First-principles data

Si0.5Ge0.5(100)-(2×1), with one Cl on each dimer atom, etch step H(g) → H (on the site's neighbour Ge), with the surface's Si-Ge parted (the first reaction of H• near the Si-Ge back bond of (*Ge)2SiCl2; once the site has reacted with 1 Cl2), near the site: one Ge that starts bonded to Si at 2.37, Si at 2.39, Si at 2.42 and Ge at 2.47 Å, 1.22 nm² cell; r²SCAN+rVV10 (remark: includes the strain of a crowded layer; one random arrangement of the alloy; the saddle may be that of another motion); change in the cell's outward dipole (at the transition state, from the surface before the step) 0.01 e Å; Hirshfeld charge of the reacting Ge atom (at the transition state) -0.02 e; Hirshfeld charge of the reacting H atom (at the transition state) -0.02 e
sinoite (Si₂N₂O), complex of a H interstitial defect and Al incorporated on the Si sublattice, most favourable atomic arrangement for each defect charge; HSE06 (remark: the pair may not be bound; it may have changed its form; not checked against measurements); change in formation energy at +2% biaxial strain in the (001) plane (charge -2, Fermi level at the valence band top) -342 meV
baddeleyite-type HfO₂, complex of Sc incorporated on the Hf sublattice and Mg incorporated on the Hf sublattice, charge -1, atom: O with 1 O at 1.50 Å, 1 Mg at 2.05 Å and 1 Hf at 2.20 Å, 2.1 Å from the defect; r²SCAN; Bader charge of O (ground state) -0.74 e; change in the Bader charge of O (from the perfect crystal) 0.55 e
non-polar orthorhombic (Pbcn) HfO2 with La on 3.12% of the cation sites and V on 3.12% of the cation sites, stress-free, one quasi-random Hf30LaVO64 cell; HSE06 on r²SCAN+rVV10 geometries (remark: not checked against measurements); highest filled level relative to the polar Pca21 phase's (aligned at the anions) -0.33 eV; lowest empty level relative to the polar Pca21 phase's (aligned at the anions) 0.26 eV
amorphous In-Ga oxide (In:Ga = 1:1), nearest metal to an H on metal at an O vacancy holding one H (charge +1); LAK on r²SCAN geometries (remark: such values missed their lab check, which had only other elements; a learned potential made the glass; some sites aren't minima in HSE06; some sites include a lasting rearrangement of the glass); size of the quadrupole coupling C_Q of ¹¹⁵In (mean over 7 sites where that is In) 249 MHz; size of the quadrupole coupling C_Q of ¹¹⁵In (lowest of 7 sites where that is In) 203 MHz; size of the quadrupole coupling C_Q of ¹¹⁵In (highest of 7 sites where that is In) 378 MHz; scatter (1σ) of the size of the quadrupole coupling C_Q of ¹¹⁵In (over 7 sites where that is In) 64 MHz; size of the quadrupole coupling C_Q of ¹¹⁵In (mean over the 3 sites where it's bonded to 4 O and 1 H) 220 MHz; size of the quadrupole coupling C_Q of ¹¹⁵In (mean over the 3 sites where it's bonded to 5 O and 1 H) 235 MHz
wurtzite Zn0.67Mg0.33O with La on 8.33% of the cation sites and compensating vacancies on 4.17% of the cation sites, stress-free, one quasi-random Zn26Mg16La4O48 cell, uniform polarization reversal through the layered hexagonal structure; r²SCAN+rVV10 (remark: not checked against measurements; includes an atom's hop to another site); spontaneous polarization (half the charge switched along c) 81.0 μC/cm²
indium phosphide InP (space group F4̄3m, No. 216), vacant In site at the In-core 30° Shockley partial dislocation, Burgers vector 1/6⟨112⟩, line along ⟨110⟩, glide plane (111), core structure: glide set, with its core atoms paired along the line, one defect per 16.7 Å of line; r²SCAN (remark: this method missed its lab check in Si; the core shifts or is rebuilt, so it depends on the defects' spacing; includes the potential of a charged line, which depends on the cell; a neighbour fills the vacancy at the core or in the bulk); binding energy to the dislocation (positive if they attract, Fermi level 0.56 eV above the valence band) 1.93 eV; binding energy to the dislocation (positive if they attract, Fermi level 1.01 eV above the valence band) 1.50 eV
zinc indium gallium oxide ZnInGaO₄ (space group R3m, No. 160), Gd incorporated on the Ga sublattice, ordered structure, neutral defects at 1 × 10²⁰ cm⁻³, 300 K, RTA; r²SCAN + T-matrix and Boltzmann transport (remark: this method missed its lab check; the real, disordered material conducts heat much less well); phonon frequency (below which 50% of the heat is carried) 1.4 THz; phonon mean free path (below which 50% of the heat is carried) 210 nm
adsorbate-free GaAs(110), etch step *GaBr + HBr(g) → *GaBr-Br + H (on 1 As), where Br is shared with Ga (HBr splitting its H-Br bond; once the site has reacted with 1 HBr), cell area 1.35 nm²; RPBE//r²SCAN+rVV10 (remark: not checked against measurements); adsorption energy before reaction (negative if bound) -0.15 eV; reaction energy (from the separated reactants to the product) -0.19 eV
carbon-doped GaSb (F-43m) with a dopant concentration of 5.5×10²⁰ atoms/cm³ (3.12% of the antimony replaced), periodic dopant array, charge state q = 0, cell fixed to the undoped r2SCAN+rVV10 lattice, no SOC; r²SCAN (remark: not checked against measurements); shift of the valence band edge on doping (aligned at the host's cores) 0.007 eV; spectral weight kept by the valence band edge 95 %; share of the valence band edge on C 1.2 %
atomic N coadsorbed with 2.9 preadsorbed CH₂CHCH₂ per nm² on Ir(111), supercell area of 1.03 nm²; r²SCAN+rVV10//rev-vdW-DF2 (remark: the same calculation in rev-vdW-DF2 missed its lab check on clean surfaces); formation energy (against NH3(g) and H2(g)) 0.42 eV; change in adsorption energy from the clean surface (positive if weaker) -0.11 eV
amorphous In-Ga-Zn oxide (In:Ga:Zn = 2:3:1), O atom (bonded to 2 In and 1 Zn; 2.91 Å from the defect) at an O vacancy with one H 2.6 Å away (charge -1; as H on metal; the missing O was bonded to 3 In; the metals nearest to the vacant site are In at 1.5 Å, In at 2.0 Å, In at 2.3 Å, Ga at 3.1 Å and Zn at 3.2 Å); HSE06 on r²SCAN geometries (remark: such values missed their lab check; a learned potential made the glass; metals trap two of the electrons, and in HSE06 such forms are almost never as stable as charge +1); quadrupole coupling C_Q of ¹⁷O 5.34 MHz
monoclinic ZrO2 (space group P21/c), Cl on O's site next to interstitial H, charge +1, spin 1/2, on the O site with 3 Zr at a mean 2.09 Å, about C1 symmetry, nucleus: O with 4 Zr at 2.15 to 2.25 Å, 2.17 Å from the atom with the most spin; r²SCAN on HSE06 geometries (remark: this charge is never the stable one); quadrupole coupling eQVzz/h of ¹⁷O -1.11 MHz; net spin on the atom (in its Voronoi cell) 0.035 electrons
Hf(NH3)Br adsorbed on Hf/N-terminated HfN(100); rev-vdW-DF2; net Bader charge on the adsorbate 0.07 e; work function change on adsorption (one adsorbate per 1.03 nm²) -0.58 eV; highest harmonic wavenumber of the adsorbate 3407 cm-1
bixbyite-phase In₂O₃(111) after hydroxylation, with 3.4 OH/nm² in bridging positions, F atom (in F5W; bonded to W; F-W 1.89 Å) of the adsorbed product of the step O-H* + WF6 → O-WF5* + HF, surface coverage 0.56 nm⁻²; r²SCAN on r²SCAN+rVV10 geometries (remark: the product may have lower forms); Bader charge of F (ground state) -0.63 e
a-InZnO (In:Zn = 5:1), pristine structure; HSE06 ΔSCF on r²SCAN geometries (remark: such values missed their lab check; a learned potential made the glass); change in the mean binding-energy difference O 1s less Zn 2p (relative to crystalline ZnO, highest of 7 quenched samples) -0.34 eV; scatter (1σ) of the change in the mean binding-energy difference O 1s less Zn 2p (over 7 quenched samples) 0.08 eV
non-crystalline GeO₂, reaction Ge-O + HBr → Ge-Br + H-O of one molecule with one Ge-O bond, state: pre-reaction complex, site: one bond selected for low TS energy, length: 1.74 Å, attacked Ge neighbours: 4 O, leaving O neighbours: 2 Ge, bond angle at leaving O: 131°; r²SCAN+rVV10 (remark: a learned potential made the glass); distance from the attacked Ge to the leaving O 1.74 Å; distance from the attacked Ge to the molecule's Br 3.14 Å; distance from the molecule's Br to the transferred H 1.44 Å; distance from the leaving O to the transferred H 3.24 Å
α-Al₂O₃, Si interstitial defect, charge state +4; HSE06 (partly with r²SCAN force constants) + T-matrix (remark: not checked against measurements; the defect's scattering is probably a little low; a charged defect's resonance can depend on the cell's size); lowest resonant phonon-scattering frequency (sharp or broad, from the scattering phase shifts) 6.1 THz
Si(NH₂)₃-NH₂ (silicon nitride cluster model) + OH⁻ in water at the first intermediate of Si-N cleavage, 6 further explicit waters, etchant at 1 mol/L, associative path; at this point: adduct; B3LYP-D4/C-PCM; Si-N distance (bond to the leaving group) 1.856 Å; Si-O distance (new bond) 1.858 Å; angle between the new bond and the bond to the leaving group 179 degrees
amorphous oxide with a metal composition of In:Ga:Zn = 3:2:1, H atom (of a hydroxyl; nearest O at 0.999 and 1.68 Å; its O has Zn at 2.08 Å (which has 4 O), In at 2.15 Å (6 O), In at 2.32 Å (6 O)) at interstitial H (charge +1; as a hydroxyl; nearest metals In at 2.5 Å, Zn at 2.5 Å, Zn at 2.8 Å, In at 2.9 Å and In at 3.0 Å); LAK on r²SCAN geometries (remark: such values missed their lab check, which had only other elements; a learned potential made the glass); quadrupole coupling C_Q of ²H 0.199 MHz; field-gradient asymmetry η 0.07
4H-SiC (space group P6₃mc, No. 186), complex of a C interstitial and Sc incorporated on the Si sublattice, 4H polytype, charge 0, Cs symmetry, local vibrational mode: the only one, mainly a stretch of C-C; r²SCAN; harmonic wavenumber 1674 cm-1; harmonic wavenumber (¹³C in place of ¹²C at the defect's C) 1639 cm-1; harmonic wavenumber (¹³C in place of ¹²C at a C 1.30 Å from the defect's C) 1645 cm-1
amorphous In-Ga-Zn oxide (In:Ga:Zn = 1:4:1), Ga atom (bonded to 4 O; 3.30 Å from the defect) at interstitial H (charge +1; as a hydroxyl; nearest metals Ga at 2.4 Å, Zn at 2.5 Å, Ga at 3.1 Å, Ga at 3.2 Å and Ga at 3.3 Å); LAK on r²SCAN geometries (remark: such values missed their lab check; a learned potential made the glass; includes a lasting rearrangement of the glass); quadrupole coupling C_Q of ⁷¹Ga 20.3 MHz
hexagonal La₂O₃, complex of N incorporated on the O sublattice and N incorporated on the O sublattice, charge +2, spin 1, on the O site with 6 La at a mean 2.73 Å and the O site with 4 La at a mean 2.39 Å, about Cs symmetry, nucleus: La with 5 O at 2.28 to 2.66 Å and 2 N at 2.47 to 3.04 Å, 3.04 Å from the atom with the most spin, mean of 2 alike; HSE06 (remark: the isotropic part lacks core polarization); principal ¹³⁹La hyperfine value (smallest in size) 25.1 MHz; principal ¹³⁹La hyperfine value (middle in size) 28.0 MHz; principal ¹³⁹La hyperfine value (largest in size) 50.1 MHz
gaseous GeMe3(CH2tBu), name: trimethyl(neopentyl)germane; binary-encounter-Bethe (BEB) theory on G0W0 levels//ωB97X-D3(BJ) (remark: this method missed its lab check); peak total electron-impact ionization cross section 28.5 Å²
Sc-on-Hf substitutional defect near the amorphous HfO₂/amorphous InGaZn₄O₇ heterointerface, within a-HfO₂, 0.7 Å beyond interface 1, first shell of 5 O; HSE06 (remark: one site in one model; involves a charge at which the stack's own anions bond to each other; this method missed its lab check; includes rebonding); mass-weighted displacement ΔQ between the charge states (+1/-1) 12.9 amu^½ Å
oxygen vacancy (V_O) in the vicinity of the HfSiO₄/Si(001) interface, 7.4 Å into a-HfSiO₄ from interface 2 (lower Si(001)/a-HfSiO₄ interface), site bonded to 1 Hf and 1 Si; TASK (remark: one site in one model; not converged with the cell's size; a lower structure may be missing; the same calculation in HSE06 missed its lab check); effective correlation energy U (charge +1) -0.45 eV
grain-boundary diffusion of Sc along the Σ11 (113)[11̄0] symmetric tilt boundary of fcc Rh; RPBE (remark: the same calculation in r2SCAN missed its lab check); migration barrier of the pair of substitutional Sc and a vacancy on Rh sites (along [1-10]) 1.54 eV; migration barrier of the pair of substitutional Sc and a vacancy on Rh sites (along [33-2]) 2.19 eV
α-cristobalite SiO2(101) with 4.9 single silanols per nm², C atom (in CH2Zn; bonded to 2 H and Zn) of the adsorbed product of the step O-ZnMe* + H → O-Zn(CH2)* + H2 (earlier: ZnMe2 binds at O-H and loses Me as CH4), coverage 0.61 per nm²; PBEsol ΔSCF on r²SCAN+rVV10 geometries (remark: not checked against measurements; the product may have lower forms; less sure, as electrons probably drifted into a level that the hole pulls down; about the mean of a spin-split line); core-level C 1s binding-energy shift (relative to C bonded to 3 H and Zn in gaseous ZnMe2) 0.52 eV
Ru substituting for Mo at the coincidence interface of tetragonal MoSi2(110) with β-Si3N4(0001), one solute atom per 0.53 nm², matched at 3:1 surface cells, rotated by 29.9°, Si3N4 strained by 3.1% and 2.8%; r²SCAN (remark: not checked against measurements; an idealized interface, with no sites tried inside the Si3N4; the fracture surfaces are metastable; includes a transfer of charge that parted faces wouldn't have); free-surface segregation energy from a substitutional site in bulk MoSi2 (negative if bound) (solute on the Si3N4 fracture surface) 2.66 eV
gallium phosphide GaP, Hf incorporated on the Ga sublattice, charge 0, spin 1/2, about D2 symmetry, nucleus: Ga with 4 P at 2.35 to 2.36 Å, 7.74 Å from the atom with the most spin, mean of 4 alike; r²SCAN on HSE06 geometries; net spin on the atom (in its Voronoi cell) 0.003 electrons
a Ga dangling bond (backed by three N) near the interface of SiO2 on the polar faces of Al0.25Ga0.75N, 0.6 Å into the Al0.25Ga0.75N from interface 1, the metal face, (0001), of Al0.25Ga0.75N against SiO2, total charge 0, reaction: Ga• + H2O → Ga-OH + H; LC-ωPBE + transition-state theory with a kT/h prefactor (remark: one path at one site in one model; the released atom ends up bonded, not free; not checked against measurements); log10 of the zero-point-corrected forward rate per second (at 125 °C) -9.0; log10 of the zero-point-corrected forward rate per second (at 400 °C) 0.2
(OH + H)/Ge(100)-(2×1) with one pair on every dimer and all pairs oriented alike along the row, band of the Ge-O stretch of OH bonded to Ge (2 modes per cell) at the reacting site after the step O-H* + MoO2Cl2 → O-MoO2Cl* + HCl, 1.3 nm² surface cell; GGA-PBEsol (remark: not checked against measurements; the product may have lower forms); infrared intensity (per cell, field normal to the surface) 27 km/mol